Calculated properties

Formula & Space group & Case & Functional & Remark & Result \\
\hline
H2F3⁻-mediated Si–N bond scission in the SiCN model cluster Si(CH3)3-NHSiH3 in water & - & 3 additional explicit water molecules, 1 M etchant, direct pathway without adduct formation & ωB97M-V/SMD//B3LYP-D4 & this method missed its lab check & reactant complex (RC) electronic energy relative to infinitely separated reactants -47.6 kJ/mol; TS ΔEel vs. isolated reactants (Si-F forming, Si-N breaking, H transfer) -9.1 kJ/mol; ΔEel(separated reactants → product complex) -80.9 kJ/mol \\
reaction SiH3N(CH3)2* → N(CH3)2* + SiH3* on Si-terminated MnP-type RhSi(011) (axes b < a < c) precovered with 7.6 Cl per nm² & - & slab cell with a surface area of 1.58 nm² & RPBE//rev-vdW-DF2 & the layer rearranges into a higher form than its reference, and a lower one may exist; the reactant is unbound in this method, so this means little & activation energy from the adsorbed reactant 0.52 eV \\
Ru(acac)3 adsorbed on Al-terminated RuAl(100) precovered with 4.3 C2H5 per nm² & - & 1.61 nm² cell, acac: acetylacetonate & r2SCAN+rVV10//rev-vdW-DF2 & the same calculation in rev-vdW-DF2 missed its lab check on clean surfaces & adsorption energy E_ads (negative = bound) -0.98 eV; coverage-induced change in adsorption energy from the clean surface (positive if weaker) 2.44 eV \\
amorphous InZnO_x (In/Zn = 1/5) & - & 10 non-hydroxyl O atoms (those within 4 Å of the defect) at interstitial H (charge +1; as a hydroxyl; nearest metals Zn at 2.4 Å, Zn at 2.4 Å, Zn at 2.5 Å, Zn at 2.8 Å and Zn at 2.8 Å) & r2SCAN & not checked against measurements; a learned potential made the glass; without the cell's charged background, about 0.2 eV higher per unit of positive charge & average initial-state O 1s BE shift vs. the same atoms in the defect-free cell 0.09 eV \\
an O vacancy holding two H in amorphous Ga-Zn oxide (Ga:Zn = 1:5) & - & mean over sites & DD-PBE0 + transition-state theory with r2SCAN prefactors & a learned potential made the glass; not checked against measurements & lg of the lowest-barrier 2 metal–H → H2 rate in s⁻¹, 0 charge state, 100 °C -14.2; lg of the lowest-barrier 2 metal–H → H2 rate in s⁻¹, 0 charge state, 250 °C -6.1; lg of the lowest-barrier 2 metal–H → H2 rate in s⁻¹, 0 charge state, 400 °C -1.6 \\
the aqueous oxidation of the Si-H bond of Si(GeH3)3-H (a cluster model of SiGe) by H2O2 with F⁻ & - & 3 further explicit waters, etchant at 1 mol/L, its parts already together, multistep oxidation & ωB97M-V/C-PCM//B3LYP-D4 & this method missed its lab check; the change with temperature is unreliable & lg(k/s⁻¹) per bond from Eyring theory at 80 °C and c(preassociated etchant) = 1 mol/L -7.9 \\
the product complex of the gas-phase ligand exchange Sb(N(CH3)2)3 + BH3 → SbH(N(CH3)2)2 + BH2N(CH3)2 & - & singlet & ωB97M-V//ωB97X-D3(BJ) & not checked against measurements & 298 K enthalpy referenced to the isolated reactants -221.1 kJ/mol \\
scandium(III) nitride & #225 & under [110] uniaxial tensile stress & r2SCAN & past the first instability in r2SCAN & relative change in volume ΔV/V0 under 22.5% tensile strain 16.7 %; relative change in volume ΔV/V0 under 25% tensile strain 19.0 %; relative change in volume ΔV/V0 under 27.5% tensile strain 21.3 %; relative change in volume ΔV/V0 under 30% tensile strain 23.7 %; relative change in volume ΔV/V0 under 32.5% tensile strain 26.2 %; relative change in volume ΔV/V0 under 35% tensile strain 28.6 % \\
hexagonal lanthanum sesquioxide & - & chromium-for-lanthanum substitution (CrLa), charge -2, spin 5/2, about C1 symmetry, nucleus: O with 1 Cr at 2.03 Å and 3 La at 2.35 to 2.43 Å, 2.03 Å from the atom with the most spin, mean of 2 alike & DD-PBE0 on HSE06 geometries & this charge is never the stable one; the ground state is unsure & ¹⁷O A_iso 0.98 MHz; anisotropic ¹⁷O hyperfine coupling constant b (A∥ = a + 2b) 1.11 MHz; ¹⁷O nuclear quadrupole coupling e²Qq/h -1.49 MHz; integrated spin magnetization in the atom's Voronoi volume 0.078 electrons \\
reaction SiH3CH3* → CH3* + SiH3* on Si-terminated CoSi2(111) precovered with 6.3 CH2CHCH2 per nm² & - & slab cell with a surface area of 1.12 nm² & RPBE//rev-vdW-DF2 & the surface itself rearranges; the layer rearranges into a higher form than its reference, and a lower one may exist; the barrier may be too high, as the path starts above the reactants' lowest state; a structure isn't fully relaxed; the search may have missed a lower arrangement of the layer; the barrier may be too low, as DFT didn't follow the whole path & reverse activation energy relative to the separately adsorbed products 2.74 eV \\
cathodic half-reaction [TeO2F(OH)3]²⁻ + 2 H⁺ + 2 e⁻ → [TeO2F(OH)]²⁻ + 2 H2O in aqueous medium & - & - & ωB97M-V/C-PCM//B3LYP-D4 with no outer waters & the same calculation in ωB97M-V/SMD missed its lab check & standard potential E° vs. SHE 0.93 V \\
ordered Ga0.875Al0.125As & #216 & beryllium-for-aluminum substitution (BeAl), alloy with ordered site occupancies & r2SCAN & - & beryllium Bader net charge at a total defect charge of -1 1.58 e \\
isolated TiO2(101) slab of 6 cation layers cleaved from bulk anatase (I41/amd) & - & 2×1 cell, bare, 1 Ge_Ti per 39 Å² cell, dopants in the outermost cation layer & one-shot HSE06 on r2SCAN+rVV10 orbitals and geometries & not checked against measurements; the k-mesh can miss a band edge & ionisation energy at the face closer to the dopants 8.50 eV; far-side ionization potential (IP) 8.40 eV \\
a-InGaZnO (In:Ga:Zn = 1:3:6) & - & O atom (bonded to 2 Ga and 1 Zn at 1.81 to 2.04 Å), pristine, quenched model 7 & r2SCAN with semicore states & such values missed their lab check; a learned potential made the glass; the sign means little, as η is near 1 & nuclear quadrupole coupling constant C_Q of ¹⁷O 4.48 MHz \\
amorphous Al3O3N & - & one N2 molecule, at one cell's lowest site, centred 2.11 Å from the nearest atom of the undisturbed glass, closest contact N to Al 2.33 Å, at rest & r2SCAN+rVV10 & a learned potential made the glass; for the intact gas, which may also react with the glass & harmonic wavenumber ν̃ of the highest-frequency guest mode in a rigid glass matrix 2380 cm⁻¹; 2nd highest harmonic vibrational wavenumber of the guest in the rigid glass 400 cm⁻¹; 3rd highest harmonic frequency from the guest-only partial Hessian 380 cm⁻¹; 4th highest harmonic frequency of the guest (host atoms fixed) 300 cm⁻¹; 5th highest harmonic frequency of the guest (host atoms fixed) 220 cm⁻¹; 6th highest harmonic frequency of the guest (host atoms fixed) 130 cm⁻¹ \\
gaseous HNO & - & name: nitroxyl & binary-encounter-Bethe (BEB) theory on G0W0 levels//ωB97X-D3(BJ) & not checked against measurements & kiz (Maxwellian, Te = 2 eV) 5.7e-17 m³/s; kiz (Maxwellian, Te = 3 eV) 4.8e-16 m³/s; kiz (Maxwellian, Te = 5 eV) 3.4e-15 m³/s; kiz (Maxwellian, Te = 10 eV) 2e-14 m³/s \\
rutile germanium(IV) oxide & - & rhodium-for-germanium substitution (RhGe), total spin moment of 1 μB in the 0 charge state and 0 μB in the -1 charge state & r2SCAN & such barriers missed their lab check, and real ones can be far lower & classical electron capture barrier at charge 0 from the configuration coordinate diagram 0.08 eV; Marcus barrier for electron capture in charge state 0 0.08 eV; classical thermal barrier for hole capture from the 1D configuration-coordinate model, starting charge state -1 0.20 eV; activation barrier for capture of a hole at charge -1, Marcus model 0.18 eV \\
interstitially incorporated Ta in amorphous Al2O3 & - & EF = Eg/2 above the VBM & r2SCAN & not checked against measurements; a learned potential made the glass; a higher charge may be more stable & stable charge state q 3 e \\
reactant complex of the gas-phase protolysis Ni(tmeda)Cl2 + CH3CH(CH3)OH → Ni(CH3CH(CH3)O)(tmeda)Cl + HCl & - & triplet; tmeda: tetramethylethylenediamine & ωB97X-D3(BJ) & - & Ni–Cl distance (bond broken in the reaction) 2.30 Å; Ni-Cl Mayer bond order (bond broken by the reaction) 0.71; H–O distance (bond broken in the reaction) 0.97 Å; H-O Mayer bond order (bond broken by the reaction) 0.91; r(Ni–O) for the bond made in the reaction 2.21 Å; Mayer bond order of the new Ni–O bond made by the reaction 0.27 \\
ZrSiO4 in non-crystalline form & - & reaction Si-O + NH3 → Si-NH2 + H-O of one molecule with one Si-O bond, at one 1.68 Å bond picked for a low product, with the attacked Si bonded to 4 O, and the leaving O to 1 Si and 2 Zr at angles of 101° and 129° to the bond, with the molecule beside it, before it reacts & r2SCAN+rVV10 & a learned potential made the glass; other bonds change too & Bader effective charge of the Si being attacked 3.22 e; partial charge (Bader) on the leaving O -1.47 e; Bader charge of the molecule-derived N -1.29 e; AIM charge on the hydrogen atom being transferred 0.46 e \\
transition state in the aqueous cleavage of the Nb-N bond of NbO(OH)2-NHNbO(OH)2 (a cluster model of the oxidised surface of a nitride of Nb) by acid hydrolysis with H3O⁺ & - & 3 further explicit waters, etchant at 1 mol/L, hydrolysis; at this point: Nb-N breaks & B3LYP-D4/C-PCM & - & Nb–N(leaving group) distance 3.192 Å; magnitude of the imaginary vibrational frequency 42 cm⁻¹ \\
indium interstitial in hydrogenated SiCN glass, 21 at.% hydrogen & - & defect charge +3, EF at mid-gap, mean over cells (lowest-energy site in each) & PBEsol on r2SCAN geometries & not checked against measurements; the glass is a bond-switching model; the guest binds to a flaw of the glass in some cells; the glass settled further in some cells & solution energy relative to bulk In 3.72 eV; insertion energy relative to an isolated In atom 1.00 eV \\
a-InGaZnO (In:Ga:Zn = 3:1:2) & - & O atom (bonded to 2 In and 2 Zn; 2.72 Å from the defect) at interstitial H (charge -1; as a hydroxyl; nearest metals Ga at 2.3 Å, Zn at 2.5 Å, In at 2.6 Å, In at 2.8 Å and Zn at 2.8 Å) & LAK on r2SCAN geometries & such values missed their lab check; a learned potential made the glass; it may ionize in a larger cell; metals trap two of the electrons, and in HSE06 such forms are almost never as stable as charge +1 & nuclear quadrupole coupling constant C_Q of ¹⁷O -2.07 MHz \\
monoclinic HfO2 & P21/c & Ta on Hf's site next to Zr on Hf's site, charge +1 & r2SCAN & - & net Bader charge of one oxygen atom located 3.0 Å from the centre of the defect -1.35 e; net Bader charge of one hafnium atom located 3.0 Å from the centre of the defect 2.66 e; net Bader charge of one oxygen atom located 3.1 Å from the centre of the defect -1.24 e; avg. Bader charge (2 O sites, 3.8 Å from defect center) -1.29 e; net Bader charge of one oxygen atom located 3.9 Å from the centre of the defect -1.29 e; net Bader charge of one oxygen atom located 4.0 Å from the centre of the defect -1.35 e \\